crystal, case, functional, remark, stable charge with the Fermi level at the VBM of Al0.25Ga0.75N [e], stable charge with the Fermi level at the CBM of Al0.25Ga0.75N [e]
"near-interface N dangling bond with mixed back bonds (two Ga, one Al) for Si₃N₄ on polar-oriented Al₀.₂₅Ga₀.₇₅N", "depth 1.0 Å in the Al₀.₂₅Ga₀.₇₅N, N-polar (000-1) face against Si₃N₄, interface 2", HSE, one site in one model; shallow levels aren't counted; the defect moves or rebonds away from this site, 1, -1
Al₂O₃/Al₀.₂₅Ga₀.₇₅N(0001) interface with a nearby nitrogen vacancy, "Al₂O₃ on Ga-face Al₀.₂₅Ga₀.₇₅N(0001), interface 1, 4.0 Å deep in the Al₀.₂₅Ga₀.₇₅N, 2 Al + 2 Ga neighbours", TASK, one site in one model; shallow levels aren't counted, 3, -1